DFT-r2SCAN predicts that Ag₂ZnSiSe₂Te₂ (space group C2) (uniaxial strain ε = +1% along [100]) has a V/N of 26.9 Å³ per atom.
rVV10 predicts that C₂H₈MgN₂O₄S₂ (space group P2₁/c) has an electron effective mass of 0.71 m0.
PET-OMat-S (machine-learned potential) predicts that CaFeRhP₂ (space group F222) (F222-type ordering) has a G_VRH of 58.50 GPa, an E_Hill of 137.2 GPa, a maximum phonon frequency at Γ (simulation cell) of 398.8 cm-1, an energy relative to the I4̄m2 ordering of -27.45 meV/atom, a Poisson's ratio (Hill) of 0.172 and a longitudinal wave speed cL in a polycrystal of 5.126 km/s.
DD-r²SCANH+SOC gives ScInS2 (space group P63/mmc) (+0.5% biaxial strain in the (10-10) plane) a theoretical band-gap energy of 1.11 eV.
TASK predicts that AgGaSO (space group P1) (55% unlike-species pairs, P1 ordering) (remark: doubtful: a label or description may not fit the structure that was computed) has a photon energy at which the absorption coefficient reaches 10 μm⁻¹ of 3.735 eV, a 589 nm reflectivity of 15.34 %, a 589 nm refractive index of 2.287, a 589 nm extinction coefficient of 0.001, a 193 nm refractive index of 2.313 and a 193 nm extinction coefficient of 0.981.
r²SCANh predicts that Ca2BiNbO6 (space group C2/m) has a theoretical band-gap energy of 2.88 eV.
DFT-HSE06 gives Na₂PtC₆N₆ (space group P3̄1m) (+1% biaxial strain parallel to (0001)) an out-of-plane strain normal to (0001) of -0.967 %.
mBJ predicts that HfSiO4 (space group Cmmm) (+2.4% biaxial strain in the (010) plane) has a theoretical smallest direct gap of 3.455 eV.
r²SCAN+rVV10 gives AlBNSb (space group P3m1) (at a pressure of 4 GPa) a V/N of 14.2 Å³ per atom.
DFT-r2SCAN gives La₄Au₃Ga (space group Pmm2) an average DOS within approximately ±0.2 eV of the Fermi level of 0.864 states/eV per atom.
DFT-r2SCAN gives ordered Sn₀.₅GeSi₁.₅N₄ (space group Cc) (remark: doubtful) a directional harmonic mean hole mass ⟨1/mh*⟩⁻¹ of 1.385 m0.
DFT-PBEsol predicts that AuAlTeSe (space group P4mm) has a ρ_calc of 8.247 g/cc, an avg. NN distance rNN of 2.662 angstrom, an a-axis length of 3.926 angstrom, a unit cell dimension c of 11.25 angstrom and a mean Al-site bond distance (CN = 6) of 2.750 angstrom.